First-principles data

We ran DFT-r2SCAN on Ta3Nb4Sn (P4/mmm) and found that its average Ta Bader charge is -0.04 e, its average Nb Bader charge is 0.23 e and its average Sn Bader charge is -0.82 e. When Al₃N₃Y₂Zr₄ (C2/c) is calculated with DFT-r2SCAN, the orbital-resolved DOS at E_F for Y 4d (eV⁻¹ per Y atom) is 0.49, the orbital-resolved DOS at E_F for Zr 4d (eV⁻¹ per Zr atom) is 0.58, the orbital-resolved DOS at E_F for Al 3p (eV⁻¹ per Al atom) is 0.17 and the orbital-resolved DOS at E_F for N 2p (eV⁻¹ per N atom) is 0.072. We ran DFT-r2SCAN on Ti3MoB4 (Pm) and found that its bare intraband plasma frequency ħω_p is 3.57 eV, its minimum unscreened plasma energy over polarizations is 2.61 eV, its lowest plasmon frequency is 22.17 eV, its solar absorptance of an opaque sample is 47 %, its daylight transmittance of a 10 nm film is 21 % and its width of the hyperbolic region is 0.00 eV. When AsCs₂Rb (P6₃/mmc) is calculated with r2SCAN+SOC, the hole-band spin splitting is 0.00 meV, the spin-splitting parameter α of the valence band is 0.00 eV Å, the SOC-induced conduction-band spin splitting is 0.00 meV and the conduction band spin splitting parameter α_c is 0.00 eV Å. When B₄FKO₆ (Cc) is calculated with DFT-r2SCAN, the formation energy is -2.65 eV per atom. We ran r2SCAN+U on Ac4Ni3FeO12 (P-1) and found that its DOS(E_F) is 0.12 per eV per atom. When Hf₃Rh₃Zr₂ (Immm) is calculated with DFT-r2SCAN, the abs. cross section per particle volume (small sphere in water, 400–700 nm) is 16 μm²/μm³ and the abs. cross section per particle volume (small sphere in water, 700–1350 nm) is 4.2 μm²/μm³. When B₁₂CNaP (Ima2) is calculated with r2SCAN shifted to the HSE06 gap, the static refractive index n(0) is 2.59, the optical dielectric constant is 6.73, the RI at 589 nm is 2.68, the optical anisotropy Δn in the long-wavelength limit is 0.012, the Δn(589 nm) is 0.014 and the Abbe coefficient is 26.